Computed values

1. gaseous HfCp⁺, singlet, cation of: (cyclopentadienyl)hafnium: PBE0-D3(BJ)//ωB97X-D3(BJ) (remark: a ground state's spin is unsure) electronic energy of the triplet relative to the singlet -0.04 eV
2. TiSi2 [Cmcm], free-standing 0.46 nm thick (110) film, 8 atomic layers, both faces Si-terminated and cut 0.40 Å above the next Si layer, 300 K, current along [001]: r²SCAN (remark: not checked against measurements) ballistic conductance per width (Fermi level shifted by -0.2 eV) 2.32 G₀/nm, ballistic conductance per width (Fermi level shifted by -0.1 eV) 3.32 G₀/nm, ballistic conductance per width (Fermi level shifted by +0.1 eV) 4.90 G₀/nm, ballistic conductance per width (Fermi level shifted by +0.2 eV) 4.66 G₀/nm
3. LuPd$_{2}$Si$_{2}$ [No. 139]: GGA-PBEsol (remark: not checked against measurements) electron-phonon coupling constant λ 0.416, transport electron-phonon coupling constant λ_tr (along a) 0.469, transport electron-phonon coupling constant λ_tr (along c) 0.412, logarithmic average phonon energy ω_log 14.5 meV
4. bare TiN(100), reaction [CH3O]* + Mo(PhEt)2 → [CH3O]Mo(PhEt)* + PhEt (Mo(PhEt)2 = bis(ethylbenzene)molybdenum) at a full inhibitor layer of trimethoxy(propyl)silane (bound by Si(nPr)(OMe)3 → SiC5H13O2* + CH3O*; 1.7 per nm²), less one molecule per cell,, 1.78 nm² cell: optB88-vdW//r2SCAN+rVV10 (remark: not checked against measurements; from a constrained structure, not a true saddle; its electronic state is in doubt) transition-state energy (relative to the separated reactants) 1.36 eV, activation barrier (from the adsorbed state) 2.53 eV
5. freestanding (100)-oriented tetragonal ZrO$_{2}$ (P42/nmc) thin film with a thickness of 8 cation layers, indexed on a 3.6 × 3.6 × 5.2 Å cell, with 1 × (O replaced by 2 Cl) on each face per 37 Å² cell: r2SCAN+rVV10 (remark: not checked against measurements) effective coordination number in cation layer 1 (counted from the surface, mean of both faces) 5.8, effective coordination number in cation layer 2 (counted from the surface, mean of both faces) 6.8, effective coordination number in cation layer 3 (counted from the surface, mean of both faces) 6.75, effective coordination number in cation layer 4 (counted from the surface, mean of both faces) 6.75
6. e + SnCl(OH)$_{2}$ → OH + SnCl(OH)+ + 2e (dissociative ionization, gas phase): PBE0-D3(BJ)//ωB97X-D3(BJ) (remark: not checked against measurements) thermochemical threshold energy at 0 K 11.41 eV
7. RuAl [No. 221], Nb on Al's site at the top of the slip by [001] on (110): RPBE on r2SCAN geometries (remark: not checked against measurements; the reference site may not be converged; the straight path's top, though a path that relaxes sideways is lower) segregation energy (on the site nearest the fault plane, negative if bound) 0.676 eV, segregation energy (on the lowest site near the fault, negative if bound) 0.004 eV
8. gaseous Ru(PhEt)(C4H6), C4H6: butadiene, PhEt: ethylbenzene: PBE0-D3(BJ) shortest Ru-C distance (centre to ligand) 2.119 Å, longest Ru-C distance (centre to ligand) 2.229 Å, intrinsic atomic orbital charge on the central Ru 0.60 e, Bader charge on the central Ru 0.64 e
9. inward diffusion of H at the Ru/Si-terminated CsCl-type RuSi(110) surface, the most weakly bound atom of an adsorbed layer of 9.6 H atoms/nm² (7 per cell), with the others left on the surface, from its most stable site on the surface to that up to 2.15 Å deep, no tunneling: RPBE + harmonic transition-state theory on rescaled rev-vdW-DF2 geometries and vibrations (remark: not checked against measurements) log10 of the rate constant in s⁻¹ (200 °C) -0.1, log10 of the rate constant in s⁻¹ (300 °C) 2.2, log10 of the rate constant in s⁻¹ (400 °C) 3.8
10. gaseous AlMe2(dmae), name: (2-dimethylaminoethoxo)dimethylaluminium: binary-encounter-Bethe (BEB) theory on Hartree-Fock orbitals with an ωB97M-V threshold (remark: not checked against measurements) electron-impact ionization rate coefficient (Maxwellian electrons, kT = 2 eV) 4.8e-16 m³/s, electron-impact ionization rate coefficient (Maxwellian electrons, kT = 3 eV) 3.8e-15 m³/s, electron-impact ionization rate coefficient (Maxwellian electrons, kT = 5 eV) 2.6e-14 m³/s, electron-impact ionization rate coefficient (Maxwellian electrons, kT = 10 eV) 1.4e-13 m³/s
11. reaction of the silicon oxynitride model cluster Si(NH$_{2}$)$_{3}$-OSiH$_{3}$ with HF and H$_{3}$O⁺ in water to break the Si–O bond, 3 further explicit waters, etchant at 1 mol/L, its parts already together, an alternative to the lowest path found, associative path: r2SCAN-D4/SMD//B3LYP-D4 (remark: this method missed its lab check) Gibbs energy barrier at 25 °C (largest rise from the reactants or any minimum reached first) 99.0 kJ/mol
12. Cl substituting for Al at the metastable form of the coincidence interface of RuAl(110) with O-terminated α-quartz SiO2(0001), one solute atom per 1.26 nm², matched at 10:6 surface cells, rotated by 0°, SiO2 strained by 1.1% and -1%: r²SCAN (remark: not checked against measurements; an idealized interface, with no sites tried inside the SiO2; the partner has distorted; the clean interface may be only metastable; may not be fully relaxed; the host has moments that may be an artifact; the interface was relaxed in a higher electronic state; the conductor would break within itself first; the fracture surfaces are metastable; the bare oxygen-rich face may have a lower form) free-surface segregation energy from a substitutional site in bulk RuAl (negative if bound) (solute on the RuAl fracture surface) -5.85 eV